6H-zinc sulphide, nickel substituting for zinc (Ni_Zn) (site 2 of 3), 1-in-18 replacement
functional: vdW-DF
calculated maximum gap around the Fermi energy: 1.407 eV
calculated energy of the lowest unoccupied state relative to the highest occupied state: 0.000 eV
experimental value: undoped ZnS (6H, P63mc): band gap 3.84 eV

MgZn5S5Se in R3m, neutral zinc-on-selenium antisite (Zn_Se), supercell of 48 atoms
functional: DFT-PBEsol
calculated maximum gap around the Fermi energy: 1.319 eV
calculated energy of the lowest unoccupied state relative to the highest occupied state: 0.179 eV

BiCrS3 in P-1, titanium substituting for bismuth (Ti_Bi), 1-in-6 replacement
functional: r2SCAN+rVV10
substitution energy: -2.35 eV

2H-tungsten telluride, 2D sheet, 2-layer stack
functional: DFT-HSE06
ionisation energy: 4.97 eV